First-principles data

With DFT (r2SCAN), we obtain for a Zn atom (bonded to 4 O; 3.47 Å from the defect) at interstitial H (charge -1; as H on metal; nearest metals Zn at 1.7 Å, Zn at 1.8 Å, Zn at 3.5 Å, Ga at 3.6 Å and In at 3.7 Å) in low-density amorphous InGaZnO4 (5.24 g/cm³) (remark: such values missed their lab check; a learned potential made the glass; usually not the lowest form at this charge; includes a lasting rearrangement of the glass; the sign means little, as η is near 1) a nuclear quadrupole coupling constant C_Q of ⁶⁷Zn of 27.5 MHz and a quadrupolar asymmetry of 0.95.

With LAK on r2SCAN geometries, we obtain for a Zn atom (bonded to 4 O; to 5 O without the defect; 3.89 Å from the defect) at an O vacancy holding one H (charge -1; as H on metal; the missing O was bonded to 1 Ga and 3 Zn; nearest metals Ga at 1.8 Å, Zn at 1.9 Å, Zn at 2.2 Å, Zn at 2.6 Å and Zn at 3.3 Å) in amorphous multicomponent oxide with In, Ga and Zn cations in a mole ratio of 1:3:6 (remark: such values missed their lab check; a learned potential made the glass; metals trap two of the electrons, and in HSE06 such forms are almost never as stable as charge +1) a nuclear quadrupole coupling constant C_Q of ⁶⁷Zn of -17.2 MHz.